DFT results

r²SCAN+U shifted to the HSE06 gap predicts that SrV13O18 [P1] has a refractive index at long wavelengths of 2.66, an electronic permittivity of 7.10, a refractive index at 589 nm of 3.60, a birefringence at long wavelengths of 0.332, a birefringence at 589 nm of 1.780 and an onset of direct absorption at 1 per μm of 1.67 eV.
r²SCAN shifted to the HSE06 gap gives CsOsO3N [Pnma] a refractive index at long wavelengths of 1.92, an electronic permittivity of 3.70, a refractive index at 589 nm of 1.98, a birefringence at long wavelengths of 0.115, a birefringence at 589 nm of 0.136 and a Abbe number of 21.
r²SCAN+rVV10 shifted to the HSE06 gap predicts that Ag2AtF·H2O [P21] has a refractive index at long wavelengths of 2.31, an electronic permittivity of 5.33, a refractive index at 589 nm of 2.56, a birefringence at long wavelengths of 0.409, a birefringence at 589 nm of 0.643 and an onset of direct absorption at 1 per μm of 1.53 eV.
r²SCAN shifted to the HSE06 gap predicts that Na3TbEr2S6 [C2/m] has a refractive index at long wavelengths of 2.21, an electronic permittivity of 4.89, a refractive index at 589 nm of 2.31, a birefringence at long wavelengths of 0.113, a birefringence at 589 nm of 0.140 and a Abbe number of 16.
r²SCAN shifted to the HSE06 gap gives CaCu3Ga2Ta2O12 [Pn-3] a refractive index at long wavelengths of 2.09, an electronic permittivity of 4.38, a refractive index at 589 nm of 2.14, a Abbe number of 30, an onset of direct absorption at 1 per μm of 3.84 eV and a calculated onset above band gap of 0.01 eV.
r²SCAN shifted to the HSE06 gap predicts that Li2V(AsO4)(CO3) [P2_1/m] has a refractive index at long wavelengths of 1.69, an electronic permittivity of 2.85, a refractive index at 589 nm of 1.71, a birefringence at long wavelengths of 0.058, a birefringence at 589 nm of 0.063 and a Abbe number of 44.
r²SCAN shifted to the HSE06 gap with spin–orbit coupling gives TlBiMgBr6 [P-31c] a refractive index at long wavelengths of 2.14, an electronic permittivity of 4.57, a refractive index at 589 nm of 2.31, a birefringence at long wavelengths of 0.039, a birefringence at 589 nm of 0.048 and an onset of direct absorption at 1 per μm of 2.68 eV.
r²SCAN+U shifted to the HSE06 gap predicts that Li3VF6 [C2/c] has a refractive index at long wavelengths of 1.45, an electronic permittivity of 2.11, a refractive index at 589 nm of 1.46, a birefringence at long wavelengths of 0.034, a birefringence at 589 nm of 0.036 and a Abbe number of 76.
r²SCAN+rVV10 shifted to the HSE06 gap predicts that CeBr8 [C2/c] has a refractive index at long wavelengths of 2.19, an electronic permittivity of 4.80, a refractive index at 589 nm of 2.46, a birefringence at long wavelengths of 0.436, a birefringence at 589 nm of 0.581 and an onset of direct absorption at 1 per μm of 1.94 eV.
r²SCAN+rVV10 shifted to the HSE06 gap predicts that Tl3TbBi2Te6 [C2/m] has a refractive index at long wavelengths of 4.00, an electronic permittivity of 16.0, a refractive index at 589 nm of 6.42, a birefringence at long wavelengths of 0.035, a birefringence at 589 nm of 0.632 and an onset of direct absorption at 1 per μm of 1.44 eV.
r²SCAN+rVV10 shifted to the HSE06 gap predicts that K5NaP2 [P6_3/mmc] has a refractive index at long wavelengths of 2.55, an electronic permittivity of 6.51, a refractive index at 589 nm of 2.65, a birefringence at long wavelengths of 0.249, a birefringence at 589 nm of 1.321 and an onset of direct absorption at 1 per μm of 0.90 eV.
r²SCAN+U shifted to the HSE06 gap predicts that NaBiCo2F8 [Cmmm] has a refractive index at long wavelengths of 1.59, an electronic permittivity of 2.52, a refractive index at 589 nm of 1.61, a birefringence at long wavelengths of 0.029, a birefringence at 589 nm of 0.030 and a Abbe number of 43.
r²SCAN+rVV10 shifted to the HSE06 gap predicts that RbCaRhCl6 [P312] has a refractive index at long wavelengths of 1.75, an electronic permittivity of 3.05, a refractive index at 589 nm of 1.79, a birefringence at long wavelengths of 0.013, a birefringence at 589 nm of 0.017 and a Abbe number of 24.
r²SCAN shifted to the HSE06 gap gives La2YInO6 [P21/c] a refractive index at long wavelengths of 2.00, an electronic permittivity of 4.02, a refractive index at 589 nm of 2.04, a birefringence at long wavelengths of 0.044, a birefringence at 589 nm of 0.046 and a Abbe number of 40.
r²SCAN shifted to the HSE06 gap predicts that NaCuTe [P4/nmm] has a refractive index at long wavelengths of 2.71, an electronic permittivity of 7.35, a refractive index at 589 nm of 3.09, a birefringence at long wavelengths of 0.090, a birefringence at 589 nm of 0.065 and an onset of direct absorption at 1 per μm of 1.75 eV.
r²SCAN+rVV10 shifted to the HSE06 gap gives Mg2GeI6 [P-31m] a refractive index at long wavelengths of 2.30, an electronic permittivity of 5.30, a refractive index at 589 nm of 2.44, a birefringence at long wavelengths of 0.071, a birefringence at 589 nm of 0.092 and a Abbe number of 12.
r²SCAN shifted to the HSE06 gap with spin–orbit coupling predicts that RbTl2ZnBr5 [I4/mcm] has a refractive index at long wavelengths of 2.06, an electronic permittivity of 4.25, a refractive index at 589 nm of 2.15, a birefringence at long wavelengths of 0.042, a birefringence at 589 nm of 0.059 and a Abbe number of 15.
r²SCAN shifted to the HSE06 gap gives PbCdO3 [Pnma] a refractive index at long wavelengths of 2.49, an electronic permittivity of 6.20, a refractive index at 589 nm of 2.60, a birefringence at long wavelengths of 0.043, a birefringence at 589 nm of 0.138 and an onset of direct absorption at 1 per μm of 1.31 eV.
r²SCAN+U shifted to the HSE06 gap predicts that Cs3UCl6 [P21/c] has a refractive index at long wavelengths of 1.63, an electronic permittivity of 2.65, a refractive index at 589 nm of 1.66, a birefringence at long wavelengths of 0.006, a birefringence at 589 nm of 0.007 and a Abbe number of 20.
r²SCAN+U shifted to the HSE06 gap gives BiMnPaO6 [P312] a refractive index at long wavelengths of 2.52, an electronic permittivity of 6.33, a refractive index at 589 nm of 2.77, a birefringence at long wavelengths of 0.069, a birefringence at 589 nm of 0.020 and an onset of direct absorption at 1 per μm of 2.02 eV.
r²SCAN+rVV10 shifted to the HSE06 gap gives Bi2InS4I [C2/m] a refractive index at long wavelengths of 3.02, an electronic permittivity of 9.13, a refractive index at 589 nm of 3.43, a birefringence at long wavelengths of 0.258, a birefringence at 589 nm of 0.302 and an onset of direct absorption at 1 per μm of 2.37 eV.
r²SCAN+rVV10 shifted to the HSE06 gap predicts that FrNbS4 [C2/c] has a refractive index at long wavelengths of 2.31, an electronic permittivity of 5.35, a refractive index at 589 nm of 2.66, a birefringence at long wavelengths of 0.288, a birefringence at 589 nm of 0.835 and an onset of direct absorption at 1 per μm of 1.76 eV.
r²SCAN+rVV10 shifted to the HSE06 gap gives TcBr3Cl [Cc] a refractive index at long wavelengths of 2.33, an electronic permittivity of 5.44, a refractive index at 589 nm of 2.60, a birefringence at long wavelengths of 0.093, a birefringence at 589 nm of 0.115 and an onset of direct absorption at 1 per μm of 2.45 eV.
r²SCAN shifted to the HSE06 gap predicts that ZnPtF6 [R-3] has a refractive index at long wavelengths of 1.72, an electronic permittivity of 2.97, a refractive index at 589 nm of 1.75, a birefringence at long wavelengths of 0.021, a birefringence at 589 nm of 0.025 and a Abbe number of 33.
r²SCAN+U shifted to the HSE06 gap gives CoGaTeO6 [C2/c] a refractive index at long wavelengths of 2.24, an electronic permittivity of 5.02, a refractive index at 589 nm of 2.52, a birefringence at long wavelengths of 0.046, a birefringence at 589 nm of 0.129 and an onset of direct absorption at 1 per μm of 2.40 eV.
r²SCAN shifted to the HSE06 gap gives TbDy(PO4)2 [I-4m2] a refractive index at long wavelengths of 1.74, an electronic permittivity of 3.01, a refractive index at 589 nm of 1.75, a birefringence at long wavelengths of 0.073, a birefringence at 589 nm of 0.076 and a Abbe number of 73.
r²SCAN shifted to the HSE06 gap predicts that NpCm2N4 [Pbam] has a refractive index at long wavelengths of 3.02, an electronic permittivity of 9.12, a refractive index at 589 nm of 3.47, a birefringence at long wavelengths of 0.054, a birefringence at 589 nm of 0.066 and an onset of direct absorption at 1 per μm of 2.06 eV.
r²SCAN+U+rVV10 shifted to the HSE06 gap predicts that CsRbFeBr4 [P-1] has a refractive index at long wavelengths of 1.73, an electronic permittivity of 3.00, a refractive index at 589 nm of 1.76, a birefringence at long wavelengths of 0.015, a birefringence at 589 nm of 0.016 and a Abbe number of 30.
r²SCAN shifted to the HSE06 gap gives dicopper chloride trihydroxide [Pnma] a refractive index at long wavelengths of 1.82, an electronic permittivity of 3.31, a refractive index at 589 nm of 1.86, a birefringence at long wavelengths of 0.083, a birefringence at 589 nm of 0.100 and a Abbe number of 25. Experiment gives Cu2(OH)3Cl (Pnma) a refractive index of 1.86 (atacamite, at 589 nm, single value) and a size of the birefringence of 0.05 (atacamite, at 589 nm).
r²SCAN shifted to the HSE06 gap gives trimagnesium diborate [R-3c] a refractive index at long wavelengths of 1.67, an electronic permittivity of 2.78, a refractive index at 589 nm of 1.68, a birefringence at long wavelengths of 0.069, a birefringence at 589 nm of 0.072 and a Abbe number of 71. As measured, Mg3(BO3)2 (kotoite) has a refractive index of 1.653 (at 589 nm, single value for biaxial crystal).
r²SCAN+rVV10 shifted to the HSE06 gap gives CsAgSrBr4 [P2_1/m] a refractive index at long wavelengths of 1.81, an electronic permittivity of 3.27, a refractive index at 589 nm of 1.85, a birefringence at long wavelengths of 0.044, a birefringence at 589 nm of 0.046 and a Abbe number of 31.
r²SCAN shifted to the HSE06 gap gives K2Cu3Zn(PO4)3F [P2_1/m] a refractive index at long wavelengths of 1.68, an electronic permittivity of 2.82, a refractive index at 589 nm of 1.71, a birefringence at long wavelengths of 0.097, a birefringence at 589 nm of 0.118 and a Abbe number of 31.